DFT results

Calculations on a Si-on-As substitution (Si_As) in Sc4AsS2 [P21/m, no. 11] (1 in 4) with r2SCAN+D3(BJ) yield a density of electronic states g(E) within roughly 0.4 eV on either side of the Fermi level of 0.556 states/eV per atom.
With r2SCAN meta-GGA, we obtain for an Al-on-Rh substitution (Al_Rh) in L12 Rh3Ta (3.7% Al) a density of electronic states g(E) within roughly 0.4 eV on either side of the Fermi level of 0.517 states/eV per atom.
Calculations on YPdAuAg [I-4m2] with TM yield a density of electronic states g(E) within roughly 0.4 eV on either side of the Fermi level of 0.446 states/eV per atom.
With r2SCAN+SOC, we obtain for Ga2AuLa [Cmcm, no. 63] a density of electronic states g(E) within roughly 0.4 eV on either side of the Fermi level of 0.320 states/eV per atom.
Calculations on Hf2ZrSeTe5 [P3m1] with r2SCAN+D3(BJ) yield a density of electronic states g(E) within roughly 0.4 eV on either side of the Fermi level of 0.183 states/eV per atom.
Calculations on a neutral Al vacancy (site 2 of 10) in AgAl5 [P3m1] (48-atom cell) with HSE06 hybrid DFT yield a density of electronic states g(E) within roughly 0.4 eV on either side of the Fermi level of 0.322 states/eV per atom.
Calculations on a Pb-on-Bi substitution (Pb_Bi) in Ru2BiLaO6 [R3, no. 146] (1 in 4) with HSE06 hybrid DFT (remark: doubtful: the cells may be in different spin or electronic states, so their differences needn't come from the stated change) yield a density of electronic states g(E) within roughly 0.4 eV on either side of the Fermi level of 0.335 states/eV per atom.
Calculations on an Ir-on-Pt substitution (Ir_Pt) in Cu3Au-type Pt3Mn (4.17% Ir) with HSEsol yield a density of electronic states g(E) within roughly 0.4 eV on either side of the Fermi level of 0.505 states/eV per atom, a spin polarisation in the vicinity of the Fermi level of 8.91 %, a total magnetization of the cell of 38.95 μB and a largest single-site spin moment (m_max) of 4.292 μB.
With HSE06 hybrid DFT, we obtain for Bi substituting for Ge in Pt2Ge [I4/mmm] (1 in 8) a density of electronic states g(E) within roughly 0.4 eV on either side of the Fermi level of 0.218 states/eV per atom.
With r2SCAN meta-GGA, we obtain for a S-on-Se substitution (S_Se) in Cu8AgSe6 [R-3, no. 148] (1 in 12) a density of electronic states g(E) within roughly 0.4 eV on either side of the Fermi level of 0.541 states/eV per atom.
Calculations on a Cl-on-Te substitution (Cl_Te) (3-fold site) in Fe3Te4 [R-3, no. 148] (1 in 16) with r2SCAN meta-GGA yield a density of electronic states g(E) within roughly 0.4 eV on either side of the Fermi level of 0.563 states/eV per atom, a spin polarisation in the vicinity of the Fermi level of 8.02 %, a total magnetization of the cell of 29.49 μB and a largest single-site spin moment (m_max) of 2.862 μB.
Calculations on Mg14MnGa [P-6m2] with r2SCAN meta-GGA yield a density of electronic states g(E) within roughly 0.4 eV on either side of the Fermi level of 0.386 states/eV per atom, a spin polarisation in the vicinity of the Fermi level of -17.95 % and a largest single-site spin moment (m_max) of 4.375 μB.
With PBEsol+SOC, we obtain for CeSrI4 [C2/c, no. 15] a density of electronic states g(E) within roughly 0.4 eV on either side of the Fermi level of 1.331 states/eV per atom, a largest single-site spin moment (m_max) of 1.081 μB and a largest single-atom μ_orb (magnitude) of 1.180 μB.
Calculations on Li substituting for Ti in B11 TiAu [P4/nmm] (1 in 16) with r2SCAN meta-GGA yield a density of electronic states g(E) within roughly 0.4 eV on either side of the Fermi level of 0.650 states/eV per atom.
With MS1, we obtain for YCa6Se8 [Fm-3m, no. 225] a density of electronic states g(E) within roughly 0.4 eV on either side of the Fermi level of 0.403 states/eV per atom.
With DFT (PBEsol), we obtain for a Fe-on-Co substitution (Fe_Co) in Co2TiP2 [P-3m1, no. 164] (25% Fe) a density of electronic states g(E) within roughly 0.4 eV on either side of the Fermi level of 0.784 states/eV per atom.